DFT results

Calculations on Mn2Fe3Pd2Ni3 [P4/mmm] (on the lattice of Mn2Fe3Co2Ni3) with HISS yield a density of states within about 0.2 eV of the Fermi energy of 0.286 states/eV per atom, a degree of spin polarisation around EF of -36.14 % and a max. atomic spin moment ms of 3.881 μB.